DFT results

- C8H6N4OS (P-1): r2SCAN+rVV10 shifted to the HSE06 gap onset of direct absorption at 1 per μm 3.81 eV, calculated onset above band gap 0.10 eV, onset of direct absorption at 10 per μm 3.90 eV, direct absorption at 589 nm 0.00 per μm, efficiency of an ideal solar cell 0.5 μm thick by direct absorption 0.2 %
- C13H10ClN3OS (P-1): r2SCAN+rVV10 shifted to the HSE06 gap onset of direct absorption at 1 per μm 3.80 eV, calculated onset above band gap 0.08 eV, onset of direct absorption at 10 per μm 4.14 eV, direct absorption at 589 nm 0.00 per μm, efficiency of an ideal solar cell 0.5 μm thick by direct absorption 0.3 %